{"compound": "Σ21 (111) twist grain boundary in fluorite CoSi2", "method": "PBEsol + Landauer transport", "remark": "the same calculation in r2SCAN missed its lab check on pure metals' clean boundaries", "specific resistance [fΩ m²]": 1.77, "mean electron reflection probability [%]": 59.6, "Landauer conductance per area [×10¹⁵ S/m²]": 0.3371}
{"compound": "pristine cobalt (0001) substrate", "system": "C atom (bonded to 3 H and C; one of 2 alike) of intact adsorbed acetylacetone (enol), adsorbed at a surface density of 1.19 × 10¹⁴ per cm²", "method": "PBEsol ΔSCF on r2SCAN+rVV10 geometries", "remark": "not checked against measurements", "core-level C 1s binding-energy shift (relative to C bonded to 3 H and C in gaseous Hacac, 1.49 Å from its heavy neighbour, after adding the adsorbate-free surface's work function) [eV]": -1.59}
{"compound": "single adatom of Mo on Ru(0001) with one quarter of its top-layer sites taken by Ta", "method": "PBEsol", "remark": "not checked against measurements; the added element's arrangement is assumed", "hopping diffusion barrier in the easiest direction [eV]": 1.479}
{"compound": "Ta in place of Li at the 180° domain wall on (11-20) in R3c LiNbO3", "system": "the Y wall, charge +4, defect at (0.25, 0.25, 0.25) of the non-polar parent's rhombohedral cell, one defect per 82 Å² of wall", "method": "r2SCAN on r2SCAN+rVV10 geometries", "remark": "not checked against measurements; a well on the path isn't counted; uncorrected for its images' field, which can attract the wall", "barrier for the wall to step through the defect (easier direction) [eV]": 1.384, "barrier for the wall to step through the defect (harder direction) [eV]": 1.392, "highest overall climb for the wall to pass the defect (easier direction) [eV]": 1.440, "highest overall climb for the wall to pass the defect (harder direction) [eV]": 1.513}
{"compound": "single gas-phase pair of neutral Cr and Ba atoms", "system": "lowest state found, E(AB) − E(A) − E(B)", "method": "scalar-relativistic MP2", "remark": "not checked against measurements; far from CCSD(T), as second order isn't enough", "interaction energy (1.5 Å apart) [eV]": 17.23, "interaction energy (1.6 Å apart) [eV]": 10.89}
{"compound": "gaseous aluminium trifluoride (AlF3)", "system": "F atom (bonded to Al; one of 3 alike), isolated, in vacuum", "method": "PBEsol ΔSCF on r2SCAN+rVV10 geometries", "remark": "its lab check passed, but lacked some of these elements", "core-level F 1s binding energy (from the vacuum level, calibrated to one measured line) [eV]": 693.15, "core-level F 1s binding-energy shift (relative to F bonded to H in gaseous HF) [eV]": -1.16}
{"compound": "P21/c HfO2 with 9.38% of the cations replaced by La and 9.38% by P", "system": "zero stress, one Hf26La3P3O64 special quasirandom structure (SQS)", "method": "r2SCAN+rVV10", "remark": "not checked against measurements", "shortest edge of the pseudocubic cell [Å]": 5.142, "middle edge of the pseudocubic cell [Å]": 5.227, "longest edge of the pseudocubic cell [Å]": 5.354}
{"compound": "the gas-phase dissociative ionization e⁻ + W(CO)(NO) → W(CO) + NO⁺ + 2 e⁻", "method": "PBE0-D3(BJ)//ωB97X-D3(BJ)", "remark": "not checked against measurements; a ground state's spin is unsure", "thermochemical threshold energy at 0 K [eV]": 13.05}